- reaction MoO2F2(g) + (CH3)2NNH2(g) → Mo(s) + 2 HCN(g) + 2 H2O(g) + 2 HF(g): CCSD(T) with measured sublimation enthalpies reaction enthalpy at 298 K 0.99 eV